First-principles data

With MACE-MPA-0+D3(BJ) (machine-learned potential), we obtain for monoclinic HgMg3O2S2 in C2, monoclinic a polycrystalline transverse sound velocity of 2.253 km s⁻¹ and an elastic Debye temperature θ_D of 290.9 K.
With DFT (PBEsol), we obtain for trigonal intermetallic MnPt2Ni9 in P-3m1, trigonal a polycrystalline transverse sound velocity of 2.911 km s⁻¹ and an elastic Debye temperature θ_D of 430.0 K.
Calculations on monoclinic BiGeSc2Te2Y2 in P2/m, monoclinic with r2SCAN meta-GGA yield a polycrystalline transverse sound velocity of 2.556 km s⁻¹ and an elastic Debye temperature θ_D of 280.2 K.
With PET-OMat-S (machine-learned potential), we obtain for orthorhombic intermetallic Co3RhCu4Al8 in Imm2, orthorhombic a polycrystalline transverse sound velocity of 3.556 km s⁻¹ and an elastic Debye temperature θ_D of 504.0 K.
With PET-OMat-S+D3(BJ) (machine-learned potential), we obtain for NaAgInGaTe4 in I-4 a polycrystalline transverse sound velocity of 1.001 km s⁻¹ and an elastic Debye temperature θ_D of 105.1 K.
Calculations on AgHg2GaSe3S in Cm with PET-OMat-S (machine-learned potential) yield a polycrystalline transverse sound velocity of 1.574 km s⁻¹ and an elastic Debye temperature θ_D of 175.0 K.
With r2SCAN meta-GGA, we obtain for monoclinic HgMgSeTe in Pm, monoclinic a polycrystalline transverse sound velocity of 1.583 km s⁻¹ and an elastic Debye temperature θ_D of 168.4 K.
Calculations on rhombohedral Mo3W3Si2 (molybdenum tungsten silicide) in R32, rhombohedral with r2SCAN meta-GGA yield a polycrystalline transverse sound velocity of 3.420 km s⁻¹ and an elastic Debye temperature θ_D of 462.9 K.